DFT results

GaN, O<sub>N</sub>-H<sub>i</sub> associate, net spin 0 μB at charge +2 and 1 μB at charge +1, in a metastable form at charge +2 by DFT-r2SCAN (remark: one charge is never the lowest (negative U); the pair isn't bound at some charges; such energies were too low in their lab check) → vertical photoionisation energy for electron release from charge state +1 1.13 eV, photon energy of vertical emission on hole capture at charge +1, if radiative 1.23 eV
GaAs, Se<sub>As</sub>-V<sub>As</sub> associate, net spin 0 μB at charge 0 and 1 μB at charge -1 by HISS (remark: one charge is never the lowest (negative U); the same atoms are lower as another defect; it has rearranged away from the named sites; such values missed their lab check) → vertical photoionisation energy for electron release from charge state -1 1.42 eV, photon energy of vertical emission on hole capture at charge -1, if radiative 0.29 eV
rutile SnO2 [P42/mnm], vacancy of O, net spin 1 μB at charge +1 and 0 μB at charge 0 by DFT-HSE06 (remark: such energies were too low in their lab check) → vertical photoionisation energy for electron release from charge state 0 1.33 eV, photon energy of vertical emission on hole capture at charge 0, if radiative 1.54 eV
ordered Hf<sub>0.5</sub>Zr<sub>0.5</sub>O<sub>2</sub> [Pc], S<sub>O</sub> defect, on the O site with 2 Hf + 1 Zr neighbours at a mean 2.11 Å, net spin 1 μB at charge +3 and 0 μB at charge +2, in a metastable form at charge +2 by HISS (remark: one charge is never the lowest (negative U); the host also self-traps holes; such values missed their lab check) → vertical photoionization energy for hole emission from charge state +3 3.13 eV
bixbyite In<sub>2</sub>O<sub>3</sub> [Ia-3], Pd<sub>In</sub> defect, on the In site with 6 O neighbours at a mean 2.18 Å, net spin 0 μB at charge +1 and 1 μB at charge 0 by HISS (remark: such values missed their lab check) → vertical photoionisation energy for electron release from charge state 0 2.42 eV
rutile TiO2 [P42/mnm], vacancy of Ti, net spin 1 μB at charge -3 and 0 μB at charge -4 by DFT-r2SCAN (remark: one charge is never the lowest (negative U); one charge would lose its carrier to a band; depends on the cell's size; the host also self-traps holes; such energies were too low in their lab check) → vertical photoionization energy for hole emission from charge state -3 0.85 eV
monoclinic Ga<sub>2</sub>O<sub>3</sub>, S<sub>O</sub>-V<sub>O</sub> associate, on the O site with 3 Ga neighbours at a mean 1.91 Å and the O site with 4 Ga neighbours at a mean 2.01 Å, net spin 1 μB at charge +3 and 0 μB at charge +2 by HISS (remark: one charge is never the lowest (negative U); the same atoms are lower as another defect; the pair isn't bound at some charges; the host also self-traps holes; such values missed their lab check) → vertical photoionization energy for hole emission from charge state +3 2.43 eV
Si, C<sub>Si</sub>-Cl<sub>i</sub> associate, net spin 1 μB at charge 0 and 0 μB at charge -1, in a metastable form at charge 0 by DFT-HSE06 (remark: it has rearranged away from the named sites; such energies were too low in their lab check) → vertical photoionisation energy for electron release from charge state -1 0.36 eV, photon energy of vertical emission on hole capture at charge -1, if radiative 0.78 eV
MgO, Ga<sub>Mg</sub> defect, net spin 0 μB at charge +1 and 1 μB at charge 0 by DFT-HSE06 (remark: one charge is never the lowest (negative U); such energies were too low in their lab check) → vertical photoionisation energy for electron release from charge state 0 2.44 eV, photon energy of vertical emission on hole capture at charge 0, if radiative 4.10 eV
ZnO, As<sub>O</sub> defect, net spin 1 μB at charge 0 and 0 μB at charge -1 by DFT-r2SCAN (remark: such energies were too low in their lab check) → vertical photoionisation energy for electron release from charge state -1 0.63 eV, photon energy of vertical emission on hole capture at charge -1, if radiative 0.63 eV
wurtzite AlN [P63mc], Os on Al's site, net spin 3 μB at charge -2 and 2 μB at charge -3 by DD-r²SCAN (remark: such values missed their lab check) → vertical photoionisation energy for electron release from charge state -3 1.75 eV, photon energy of vertical emission on hole capture at charge -3, if radiative 4.90 eV
zinc-blende ZnS [F-43m], Sc on Zn's site, net spin 0 μB at charge +1 and 1 μB at charge 0 by DFT-HSE06 (remark: such energies were too low in their lab check) → vertical photoionisation energy for electron release from charge state 0 0.69 eV, photon energy of vertical emission on hole capture at charge 0, if radiative 2.69 eV, vertical photoionization energy for hole emission from charge state +1 3.37 eV
monoclinic HfO2 [P21/c], Ba on Hf's site next to Ta on Hf's site, net spin 0 μB at charge -1 and 1 μB at charge -2 by HISS (remark: such values missed their lab check) → vertical photoionisation energy for electron release from charge state -2 2.07 eV
argutite (GeO<sub>2</sub>), Fe<sub>Ge</sub> defect, net spin 2 μB at charge 0 and 3 μB at charge -1, in a metastable form at charge -1 by DFT-r2SCAN (remark: a lower electronic state was found; such energies were too low in their lab check) → vertical photoionisation energy for electron release from charge state -1 1.79 eV, photon energy of vertical emission on hole capture at charge -1, if radiative 0.72 eV
alpha-Al2O3 [R-3c], interstitial Ni, net spin 0 μB at charge 0 and 1 μB at charge -1 by DFT-HSE06 (remark: one charge is never the lowest (negative U); such energies were too low in their lab check) → vertical photoionisation energy for electron release from charge state -1 1.75 eV, photon energy of vertical emission on hole capture at charge -1, if radiative 6.37 eV
4H-SiC [P6<sub>3</sub>mc], scandium replacing silicon adjacent to vanadium replacing silicon, on the quasi-cubic site of Si and the quasi-cubic site of Si, net spin 1 μB at charge -1 and 2 μB at charge -2 by DFT-r2SCAN (remark: the pair isn't bound at some charges; such energies were too low in their lab check) → vertical photoionisation energy for electron release from charge state -2 0.48 eV, photon energy of vertical emission on hole capture at charge -2, if radiative 2.13 eV